First-principles data

CaSnS2 (Pmmn) by vdW-DF-cx -> theoretical band gap 1.1 eV
La2SeS2 (Pnma, orthorhombic), start: r²SCAN by GW (G₀W₀@r2SCAN) -> theoretical band gap 1.9 eV